First-principles data

interface of NaSbO3 with AgNbO3 grown on SrTiO3(001) by a dielectric-dependent hybrid+SOC (remark: this method failed a lab check: barrier for electrons) => electron barrier from the first layer into the second 0.431 eV
interface of AgTaO3 with SrSnO3 grown on GdScO3(001) by a dielectric-dependent hybrid+SOC (remark: this method failed a lab check: barrier for electrons) => electron barrier from the first layer into the second 0.0289 eV
interface of InAs1−xSbx (x = 0.0625) with AlxGa1−xSb (x = 0.875) grown on InAs(001) by HSE06+SOC => electron barrier from the first layer into the second 1.33 eV, hole barrier from the first layer into the second -0.188 eV, computed first layer's gap 0.212 eV, computed second layer's gap 1.36 eV
interface of In0.5Al0.1875Ga0.3125As with InxAl1−xAs (x = 0.25) grown on InP(001) by HSE06+SOC => electron barrier from the first layer into the second 0.612 eV, hole barrier from the first layer into the second 0.211 eV, computed first layer's gap 0.931 eV, computed second layer's gap 1.75 eV
interface of GaAs with Al0.3125Ga0.6875As0.5625Sb0.4375 grown on GaAs(001) by HSE06+SOC => electron barrier from the first layer into the second 0.270 eV, hole barrier from the first layer into the second -0.433 eV, computed first layer's gap 1.30 eV, computed second layer's gap 1.14 eV
In0.3125Ga0.6875As0.375Sb0.625/In0.25Al0.75As0.25Sb0.75 on InAs(001) by HSE06+SOC => electron barrier from the first layer into the second 0.892 eV, hole barrier from the first layer into the second 0.260 eV, computed first layer's gap 0.308 eV, computed second layer's gap 1.46 eV
GaAs0.625Sb0.375/In0.5Al0.3125Ga0.1875As on In0.375Al0.625As(001) by HSE06+SOC => electron barrier from the first layer into the second -0.117 eV, hole barrier from the first layer into the second 0.508 eV, computed first layer's gap 0.766 eV, computed second layer's gap 1.16 eV
interface of InxGa1−xAs (x = 0.4375) with In0.375Ga0.625As0.625P0.375 grown on In0.5Al0.5As(001) by HSE06+SOC => electron barrier from the first layer into the second 0.200 eV, hole barrier from the first layer into the second 0.0435 eV, computed first layer's gap 0.645 eV, computed second layer's gap 0.888 eV